## Co2 Ir4 Mo1 Ta1 (space group Pm)
DFT (PBEsol) results
density of electronic states g(E) within roughly 0.4 eV on either side of the Fermi level: 0.677 states/eV per atom
mixing enthalpy with respect to Ama2 TaIr2Co and Ama2 MoIr2Co: -5.142 meV atom⁻¹

## L12 TiPd3 (space group Pm-3m), Si substituting for Pd, 1 in 24
DFT-LDA results
density of electronic states g(E) within roughly 0.4 eV on either side of the Fermi level: 1.103 states/eV per atom

## C8 Hf2 Nb1 Ta5 (space group R3m), zirconium on the hafnium site (ZrHf) (site 2 of 2), 25% Zr
DFT (PBEsol) results
density of electronic states g(E) within roughly 0.4 eV on either side of the Fermi level: 0.286 states/eV per atom

## CuAl2-type Ta2Ni (space group I4/mcm)
TASK results
density of electronic states g(E) within roughly 0.4 eV on either side of the Fermi level: 0.785 states/eV per atom

## Au2 Ge4 Hf1 Zr1 (space group P4mm), gallium on the germanium site (GaGe) (next to 4 Au and 4 Hf), 1 in 16
vdW-DF3-opt1 results
density of electronic states g(E) within roughly 0.4 eV on either side of the Fermi level: 0.442 states/eV per atom

## Ag1 Cu2 Ga1 Sc4 (space group R-3m)
DFT (r2SCAN) results
density of electronic states g(E) within roughly 0.4 eV on either side of the Fermi level: 0.716 states/eV per atom

## Al3 Ga1 N3 P1 (space group Cm), tin on the gallium site (SnGa), 1 in 4
DFT (PBEsol) results
density of electronic states g(E) within roughly 0.4 eV on either side of the Fermi level: 0.081 states/eV per atom

## Mo2 Se1 Te7 Ti2 (space group P3m1), bismuth on the tellurium site (BiTe) (site 2 of 7), 1 in 21
HISS results
density of electronic states g(E) within roughly 0.4 eV on either side of the Fermi level: 0.179 states/eV per atom

## Ge1 In1 La2 (space group Amm2), neutral antisite indium on the lanthanum sublattice (InLa) (next to 3 Ge and 4 In), 28-atom cell
DFT (r2SCAN) results
density of electronic states g(E) within roughly 0.4 eV on either side of the Fermi level: 0.732 states/eV per atom

## Cu7 Pt4 Rh1 (space group P-3m1)
AM05 results
density of electronic states g(E) within roughly 0.4 eV on either side of the Fermi level: 0.569 states/eV per atom

## Ge1 Si2 Sn1 (space group R-3m), antimony on the silicon site (SbSi) (next to 3 Ge and 1 Sn), 1 in 16
DFT (PBEsol) results
density of electronic states g(E) within roughly 0.4 eV on either side of the Fermi level: 0.172 states/eV per atom

## Bi1 Ru1 Sc2 (space group P4/mmm)
DFT (r2SCAN) results
density of electronic states g(E) within roughly 0.4 eV on either side of the Fermi level: 0.342 states/eV per atom

## A15 V3Ir, nickel on the iridium site (Ni_Ir), 1 in 8
hybrid DFT (HSE06) results
density of electronic states g(E) within roughly 0.4 eV on either side of the Fermi level: 0.475 states/eV per atom

## La3 S1 Te2 (space group P-3m1), neutral interstitial lanthanum (La_i), 24-atom cell
N12 results
density of electronic states g(E) within roughly 0.4 eV on either side of the Fermi level: 0.869 states/eV per atom

## As1 Cu3 S4 (space group Pmn2_1), aluminum on the arsenic site (AlAs), 1 in 4
DFT (PBEsol) results
density of electronic states g(E) within roughly 0.4 eV on either side of the Fermi level: 0.362 states/eV per atom

## SnPt4Se10 (space group P-3m1), Pb substituting for Sn, 1 in 4
rev-vdW-DF2 results
remark: doubtful: the average over energy may be far from the value at the Fermi level itself, and can even change the other way
density of electronic states g(E) within roughly 0.4 eV on either side of the Fermi level: 0.199 states/eV per atom